Calculated properties

At the HSE06 level, LaAg5 (F-43m) shows a lowest optical phonon at the zone centre (negative if imaginary) of 56.01 cm⁻¹.
According to PET-MAD-S 1.6+D3(BJ) (machine-learned potential), silver bismuth tungstate (AgBiW2O8) (P-1) has a lowest optical phonon at the zone centre (negative if imaginary) of -40.06 cm⁻¹.
At the PBEsol level, In3Ga2P4Sb (R3m) (-0.8% (0001) biaxial strain) shows a lowest optical phonon at the zone centre (negative if imaginary) of 25.95 cm⁻¹.
At the r2SCAN level, CrSi2-type tantalum digermanide ([0001]–[1-100] shear strain: +1.5%) shows a lowest optical phonon at the zone centre (negative if imaginary) of 73.36 cm⁻¹.